Calculated properties

[rev-vdW-DF2] Cd2HgTe3 [Cmc21], (100) surface, 13.8 Å film: theoretical Eg = 0.9 eV
[r2SCAN meta-GGA] trigonal Ga4In2AsSb5 [P3m1], substitutional Se impurity at the Sb site (SeSb) (site 3 of 5), 1 in 15 (remark: doubtful): ΔE_sub = -0.6 eV